{"compound": "melt-quenched amorphous InGaZnO4 (quench rate 3 K/ps)", "system": "O atom (bonded to 3 In and 1 Zn; 3.53 Å from the defect) at an O vacancy holding two H (charge +2; as one H on metal and a hydroxyl; the missing O was bonded to 2 In and 1 Zn; nearest metals In at 2.1 Å, Zn at 2.1 Å, In at 2.2 Å, Ga at 2.9 Å and Zn at 3.4 Å)", "method": "r2SCAN", "remark": "such values missed their lab check; a learned potential made the glass", "quadrupole coupling C_Q of ¹⁷O [MHz]": -2.69, "field-gradient asymmetry η": 0.49}
{"compound": "monoclinic ZrO2", "space_group": "P21/c", "system": "C on O's site next to a vacancy of O, charge +1, spin 1/2, on the O site with 4 Zr at a mean 2.21 Å and the O site with 3 Zr at a mean 2.09 Å, about C1 symmetry, nucleus: O with 4 Zr at 2.16 to 2.27 Å, 2.62 Å from the atom with the most spin", "method": "HSE06", "remark": "this charge is never the stable one", "isotropic ¹⁷O hyperfine coupling a [MHz]": -22.3, "axial ¹⁷O hyperfine coupling b (A∥ = a + 2b) [MHz]": -8.78, "net spin on the atom (in its Voronoi cell) [electrons]": 0.058, "net s spin on the atom (in its PAW sphere) [electrons]": 0.003, "net p spin on the atom (in its PAW sphere) [electrons]": 0.042}
{"compound": "aqueous [SnF4(H2O)2] complex", "system": "octahedral structure, 2S + 1 = 1", "method": "B3LYP-D4/C-PCM with 12 explicit outer waters", "mean bond length from Sn to F [Å]": 1.996, "mean bond length from Sn to water [Å]": 2.109, "number of hydrogen bonds donated to the outer waters": 4, "number of hydrogen bonds accepted from the outer waters": 5}
{"compound": "gas-phase reaction C6H5NH2 + Si(CH3)(OSiH3)3 → CH4 + Si(OSiH3)3(NHC6H5)", "system": "second reactant: a molecular model of a methyl; surface modeled: a low-k organosilicate", "method": "PW6B95-D3(BJ)//ωB97X-D3(BJ)", "remark": "not checked against measurements", "reaction enthalpy at 298 K [kJ/mol]": -73.1}
{"compound": "one Ta atom on a free-standing octahedral (1T) ZrS2 monolayer missing one S atom from its upper face", "system": "as-landed position, atom supplied from below", "method": "r2SCAN+rVV10", "remark": "the spin state depends on the k-mesh", "Hirshfeld moment of Ta [μB]": 0.10, "net spin moment [μB]": 1}
{"compound": "a-In–Ga–Zn–O with cation ratio In:Ga:Zn = 4:2:3", "system": "In atom (bonded to 6 O at 2.11 to 2.34 Å), quenched structure 3, no defects", "method": "LAK on r2SCAN geometries", "remark": "such values missed their lab check, which had only other elements; a learned potential made the glass", "quadrupole coupling C_Q of ¹¹⁵In [MHz]": -226}
{"compound": "Hf(CH3NCH2)(N(CH3)2) adsorbed on Hf/N-terminated HfN(100)", "method": "RPBE//rev-vdW-DF2", "remark": "the same calculation in rev-vdW-DF2 missed its lab check; the program warned about an electronic state", "formation energy (against Hf(s), CH4(g), NH3(g) and H2(g)) [eV]": 3.89}
{"compound": "the aqueous cleavage of the Si-O bond of Si(CH3)(OH)2-OSiH3 (a cluster model of a low-k organosilicate) by HF", "system": "3 further explicit waters, etchant at 1 mol/L, associative path", "method": "DLPNO-CCSD(T)/CBS//B3LYP-D4 plus ωB97M-V/SMD solvation", "remark": "this method missed its lab check; in ωB97M-V/SMD it lies below a neighboring minimum, so is no barrier from that side", "Gibbs energy of the second transition state relative to the separated reactants (H transfer, 25 °C) [kJ/mol]": 65.1, "Gibbs energy of the third transition state relative to the separated reactants (Si-O breaks, 25 °C) [kJ/mol]": 47.9}
{"compound": "aqueous conversion of [FeCl2(H2O)4] (octahedral, quintet) to [FeCl2(H2O)3] (trigonal bipyramidal, quintet)", "system": "atom balance closed with H2O(liq)", "method": "ωB97M-V/SMD//B3LYP-D4 with 12 explicit outer waters and a learned potential's vibrations", "remark": "not checked against measurements; unsure by about 10 kJ/mol", "standard Gibbs energy change at 25 °C [kJ/mol]": 21.0}
{"compound": "Mo in place of one Ir atom in the top plane of the Ir(100) surface", "method": "RPBE on rescaled rev-vdW-DF2 geometries", "remark": "the same calculation in rev-vdW-DF2 missed its lab check on pure metals; the real surface reconstructs, unlike this one", "substitution energy (Mo taken from solid Mo, Ir returned to solid Ir) [eV]": -0.45, "segregation energy (from the like site 3.8 Å deep, negative if this site is favored) [eV]": 0.49}
{"compound": "otherwise H-terminated Si(001)-(2×1)", "system": "reaction SiCl3* + H* → SiCl2* + HCl(g) (elimination from an adsorbed fragment; the group's Cl leaves with the other site's H, and its Si atom bonds to that site) at neighbouring atoms of two dimers in one row (Ge-SiCl3 and Ge-H), surface supercell of 2.36 nm²", "method": "transition-state theory on RPBE//r2SCAN+rVV10", "remark": "not checked against measurements", "log10 of the rate constant of crossing the barrier in s⁻¹ (400 °C)": -4.3, "log10 of the rate constant of crossing the barrier in s⁻¹ (600 °C)": -0.1, "log10 of the rate constant of crossing the barrier in s⁻¹ (800 °C)": 2.5, "log10 of the rate constant of crossing the barrier in s⁻¹ (1000 °C)": 4.3}
{"compound": "Al(N(CH3)2)2Cp adsorbed on Al-terminated Al3Ta(110)", "method": "detailed balance with unit sticking on rev-vdW-DF2", "remark": "this method missed its lab check on binding energies", "log10 of the desorption rate constant in s⁻¹ (200 °C)": -10.8, "log10 of the desorption rate constant in s⁻¹ (300 °C)": -5.2, "log10 of the desorption rate constant in s⁻¹ (400 °C)": -1.4}